With r2SCAN with HSE06 band edges, we obtain for the Rh₂P/4H-SiC(0001̄) interface (remark: this method failed its lab check) an electron barrier of 1.16 eV and a hole barrier of 1.97 eV.
With r2SCAN with hybrid band edges, we obtain for an amorphous Ho₀.₇Si₀.₃O₁.₄₁N₀.₁₆/Ge stack (remark: a learned potential made the glass; this method failed its lab check; 4f levels left out) an electron barrier of 2.569 eV and a hole barrier of 2.404 eV.
Calculations on Ni3Ge on AlSb(001) with r2SCAN with HSE06 band edges (remark: this method failed its lab check) yield an electron barrier of 0.91 eV and a hole barrier of 0.66 eV.
When Bi on GaAs is measured, the Schottky barrier for electrons is 0.9 eV (300 K, n-type, highest reported value) and the Schottky barrier for holes is 0.61 eV (p-type, I-V). With r2SCAN with HSE06 band edges, we obtain for Bi on GaAs(001) (remark: this method failed a lab check: a barrier's change between two contacts on one III–V crystal; this method failed a lab check: a barrier's change between two nitrides or other such compounds on Si or Ge) an electron barrier of 0.57 eV and a hole barrier of 0.66 eV.